We ran HSE06 on Sn2CdTeS2 (Cmcm) (remark: doubtful: the cell and its end members may not have kept one structure) and found that its formation energy referenced to the I4/mmm phases of Sn₂CdS₃ and Sn₂CdTe₃ is 57.59 meV/atom.

When ordered Sn₂CdTe₂.₅S₀.₅ (Cmmm) is calculated with PET-OMat-S (machine-learned potential) (remark: doubtful: the cell and its end members may not have kept one structure), the formation energy referenced to the I4/mmm phases of Sn₂CdS₃ and Sn₂CdTe₃ is 21.46 meV/atom.